Calculations on the (0001) surface of alpha-quartz SiO2 (space group P3121) (7.4 Å film) with GGA-PBEsol yield a surface energy of 2.3 J/m². When SiO2 (quartz, P3121) is measured, the mean surface energy is 0.78 J/m² (powder).

With r2SCAN+D3(BJ), we obtain for a Se substitutional on S (Se_S) (site 4 of 6) in PdTiMoS₆ (space group No. 8) (1 in 18) a substitution energy of 0.3 eV.

Calculations on MgNb2O5 (space group Cmcm) with MACE-MPA-0 (machine-learned potential) yield a volume of 13 Å³ per atom.

With PET-OMat-S (machine-learned potential), we obtain for the (10-10) surface of RuNi2Si6 (space group P-3m1) (10.0 Å film) a surface energy of 1.3 J/m².

Calculations on the (001) surface of Ti2C (space group Fd-3m) (8.6 Å film) with GGA-PBE yield a work function of 3.8 eV.

With GGA-PBE, we obtain for the (001) surface plane of magnesium monoxide (MgO) (8.5 Å film) an electron affinity of 1.7 eV. When MgO (Fm-3m) is measured, the electron affinity is 1 eV.

Calculations on the (11-20) surface plane of indium gallium zinc oxide (InGaZnO₄) (space group No. 160) (8.3 Å film) with GGA-PBEsol yield an electron affinity of 4.7 eV.

Calculations on ScHf₂ZrN (space group No. 63) with GGA-PBE yield a formation energy of -0.8 eV per atom.

With GGA-PBE, we obtain for a (101)-oriented film of PdZn (about 9 Å thick, with Hg for the outermost Zn) a calculated band gap of 0.0 eV.

Calculations on an ultrathin sheet of TiSnSe₄ (space group No. 12) (1 layer) with DFT-LDA (remark: doubtful: it includes the strain energy of another functional's geometry) yield a formation energy of -0.6 eV per atom.

Calculations on Ca substituting for Cd in Sr3CdF8 (space group Pm-3m) (1 in 4) with PBE+D3(BJ) (remark: doubtful: it includes the strain energy of another functional's geometry) yield a substitution energy of -5.5 eV.

With PBE+D3(BJ), we obtain for an ultrathin sheet of WSTe (space group No. 160) (1 layer) a cleavage energy of 0.7 J/m².